Computed values

In₁₁Sn₇S₈₂ glass by r²SCAN+rVV10 (remark: a learned potential made the glass) => dielectric constant (electronic part) 6.31, zero-frequency dielectric constant 10.8
amorphous Ta59Sc23Ti13La5 oxide by r²SCAN+rVV10 (remark: a learned potential made the glass) => dielectric constant (electronic part) 4.48, zero-frequency dielectric constant 21.0
65SiO₂-35GeO₂ glass (mol%) by r²SCAN+rVV10 (remark: a learned potential made the glass) => dielectric constant (electronic part) 2.31, zero-frequency dielectric constant 4.41
Si₀.₃₅Hf₀.₃₄La₀.₃₁O₁.₁₄₄N₀.₄₆₇ glass by r²SCAN+rVV10 (remark: a learned potential made the glass) => dielectric constant (electronic part) 4.28, zero-frequency dielectric constant 19.4
66.7SiO₂-22La₂O₃-11.3B₂O₃ glass (mol%) by r²SCAN+rVV10 (remark: a learned potential made the glass) => dielectric constant (electronic part) 2.89, zero-frequency dielectric constant 10.4
74ZrO₂-20HfO₂-6SiO₂ glass (mol%) by r²SCAN+rVV10 (remark: a learned potential made the glass) => dielectric constant (electronic part) 4.51, zero-frequency dielectric constant 21.4
45.5HfO₂-19.8La₂O₃-34.7SiO₂ glass (mol%) by r²SCAN+rVV10 (remark: a learned potential made the glass) => dielectric constant (electronic part) 3.61, zero-frequency dielectric constant 17.0
83.4SnO₂-7Ga₂O₃-9.6ZnO glass (mol%) by r²SCAN+rVV10 (remark: a learned potential made the glass) => dielectric constant (electronic part) 4.23, zero-frequency dielectric constant 14.3
amorphous Hf71Al29 oxide by r²SCAN+rVV10 (remark: a learned potential made the glass) => dielectric constant (electronic part) 4.03, zero-frequency dielectric constant 17.0
amorphous Ge28Ga19Se53 by r²SCAN+rVV10 (remark: a learned potential made the glass) => dielectric constant (electronic part) 9.38, zero-frequency dielectric constant 18.4
Si₀.₅₃Mg₀.₄₇O₀.₇₁₈N₀.₅₄₁ glass by r²SCAN+rVV10 (remark: a learned potential made the glass) => dielectric constant (electronic part) 3.18, zero-frequency dielectric constant 8.98
71HfO₂-29Ta₂O₅ glass (mol%) by r²SCAN+rVV10 (remark: a learned potential made the glass) => dielectric constant (electronic part) 4.32, zero-frequency dielectric constant 19.7
61.5SiO₂-26.8SrO-11.7Na₂O glass (mol%) by r²SCAN+rVV10 (remark: a learned potential made the glass) => dielectric constant (electronic part) 2.47, zero-frequency dielectric constant 7.44
94.7ZrO₂-5.3Ta₂O₅ glass (mol%) by r²SCAN+rVV10 (remark: a learned potential made the glass) => dielectric constant (electronic part) 4.72, zero-frequency dielectric constant 23.6
38.5Al₂O₃-51.9SiO₂-9.6Ta₂O₅ glass (mol%) by r²SCAN+rVV10 (remark: a learned potential made the glass) => dielectric constant (electronic part) 2.74, zero-frequency dielectric constant 7.52
Ge₃₀Se₅₀Te₂₀ glass by r²SCAN+rVV10 (remark: a learned potential made the glass) => dielectric constant (electronic part) 8.14, zero-frequency dielectric constant 12.7
64.4HfO₂-13Al₂O₃-22.6MgO glass (mol%) by r²SCAN+rVV10 (remark: a learned potential made the glass) => dielectric constant (electronic part) 3.79, zero-frequency dielectric constant 16.0
amorphous Al77Zr23 oxide by r²SCAN+rVV10 (remark: a learned potential made the glass) => dielectric constant (electronic part) 3.32, zero-frequency dielectric constant 12.0
amorphous Bi68Nb20Ti12 oxide by r²SCAN+rVV10 (remark: a learned potential made the glass) => dielectric constant (electronic part) 5.14, zero-frequency dielectric constant 32.1
76Ta₂O₅-24Bi₂O₃ glass (mol%) by r²SCAN+rVV10 (remark: a learned potential made the glass) => dielectric constant (electronic part) 4.42, zero-frequency dielectric constant 22.4
amorphous In72Sn22Zn6 oxide by r²SCAN+rVV10 (remark: a learned potential made the glass) => dielectric constant (electronic part) 4.43, zero-frequency dielectric constant 16.6
amorphous Al51Ti49 oxide by r²SCAN+rVV10 (remark: a learned potential made the glass) => dielectric constant (electronic part) 4.24, zero-frequency dielectric constant 17.7
62.4ZrO₂-15.6La₂O₃-22TiO₂ glass (mol%) by r²SCAN+rVV10 (remark: a learned potential made the glass) => dielectric constant (electronic part) 4.62, zero-frequency dielectric constant 25.2
amorphous Ti72Ta21Lu7 oxide by r²SCAN+rVV10 (remark: a learned potential made the glass) => dielectric constant (electronic part) 5.28, zero-frequency dielectric constant 27.5
As₂₇Ge₁₉Te₄₀Se₁₄ glass by r²SCAN+rVV10 (remark: a learned potential made the glass) => dielectric constant (electronic part) 13.1, zero-frequency dielectric constant 18.9
48HfO₂-40BaO-12TiO₂ glass (mol%) by r²SCAN+rVV10 (remark: a learned potential made the glass) => dielectric constant (electronic part) 3.81, zero-frequency dielectric constant 16.5
amorphous Al53Y47 oxide by r²SCAN+rVV10 (remark: a learned potential made the glass) => dielectric constant (electronic part) 3.33, zero-frequency dielectric constant 13.2
34.2Ta₂O₅-34.9SiO₂-30.9TiO₂ glass (mol%) by r²SCAN+rVV10 (remark: a learned potential made the glass) => dielectric constant (electronic part) 3.88, zero-frequency dielectric constant 14.8
Si₂₁Se₇₉ glass by r²SCAN+rVV10 (remark: a learned potential made the glass) => dielectric constant (electronic part) 5.41, zero-frequency dielectric constant 6.82
amorphous La54Hf46 oxynitride with 33% N by r²SCAN+rVV10 (remark: a learned potential made the glass) => dielectric constant (electronic part) 5.12, zero-frequency dielectric constant 25.5
44.9Al₂O₃-40.6SiO₂-14.5ZrO₂ glass (mol%) by r²SCAN+rVV10 (remark: a learned potential made the glass) => dielectric constant (electronic part) 2.80, zero-frequency dielectric constant 8.34
amorphous Hf93Ge7 oxide by r²SCAN+rVV10 (remark: a learned potential made the glass) => dielectric constant (electronic part) 4.27, zero-frequency dielectric constant 19.5